* Y6GaSe3S2 [C2/m]: r2SCAN Y 4d partial density of states at the Fermi level per eV per Y atom 0.57, Ga 4s partial density of states at the Fermi level per eV per Ga atom 0.004, Ga 4p partial density of states at the Fermi level per eV per Ga atom 0.21, Se 4p partial density of states at the Fermi level per eV per Se atom 0.080, S 3p partial density of states at the Fermi level per eV per S atom 0.050